BaMgPdAl (space group R3m), (11-20) surface, 4.5 Å film by mBEEF (remark: doubtful: it includes the strain energy of another functional's geometry) → surface energy 0.72 J/m²
(110) Zr₄CoAg surface (space group #123), slab thickness = 4.5 Å by r²SCAN (remark: doubtful: it includes the strain energy of another functional's geometry) → surface energy 1.71 J/m²
(110) NiCuAl surface (space group #107), slab thickness = 10.3 Å by r²SCAN → surface energy 1.64 J/m²
Ta3Mo5 (space group P4/mmm) by HSE06 → density of states within about 0.4 eV of the Fermi level 0.466 states/eV per atom
FeRhNi2 (space group I4/mmm), (100) surface, 7.1 Å film by PBEsol → mean distance to the nearest neighbour 2.452 Å, distance between the film's outermost nuclei 5.348 Å, shortest distance between two atoms 2.436 Å
PdPtSe₄ (space group #14) by r²SCAN → density of states within about 0.4 eV of the Fermi level 0.575 states/eV per atom
Ta3Mo13 (space group Amm2), Nb substituting for Ta (site 1 of 2), 1 in 6 by HSE06 → density of states within about 0.4 eV of the Fermi level 0.400 states/eV per atom
LaBiAl₂O₆ (space group #44), O-site P (site 2 of 3), 4.17% P substitution by DD-RSH-CAM → net spin moment of the cell 1 μB, largest spin moment on one atom 0.234 μB
InGa3TeSe3 (space group P3m1), I substituting for Te, 1 in 4 by r²SCAN+D3(BJ) (remark: doubtful) → substitution energy 0.74 eV
(101) Ta₂Ge surface (space group #140), slab thickness = 8.0 Å by PBEsol → surface energy 2.34 J/m²
(10-10) TiNi₃Zn₂ surface (space group #164), slab thickness = 10.6 Å by PBEsol → density of states within about 0.2 eV of the Fermi level 0.706 states/eV per atom
CaMgLaAg (space group P4mm), Li substituting for Mg, 1 in 8 by PET-MAD-S 1.6 (machine-learned potential) → substitution energy 0.20 eV